First-principles data

With HSE12s, we obtain for the (110) orthorhombic Ni2CuAl surface [Pmmm] (8.2-Å-thick slab) a theoretical electronic band gap of 0.0 eV.
Calculations on Ta substituting for Ge in zinc metagermanate ilmenite (1 of 8 replaced) with r2SCAN yield a unit cell dimension a of 5.031 Å, a c of 13.92 Å, a mean dopant-site bond length (CN = 6) of 2.000 Å and a relative change in volume per atom of 3.118 %.
Calculations on the (110) tetragonal TaNbMo2 surface [P4/mmm] (6.8-Å-thick slab) with rMS-RPBEl (remark: doubtful: it includes the strain energy of another functional's geometry) yield a surface energy σ of 2.9 J/m².
Calculations on a neutral Hg self-interstitial in monoclinic MgCd2Hg2Te5 [Cm] (supercell of 30 atoms) with rev-vdW-DF2 yield a theoretical largest eigenvalue gap in the neighborhood of the Fermi level of 0.599 eV and a theoretical highest occupied to lowest unoccupied eigenvalue gap of 0.599 eV.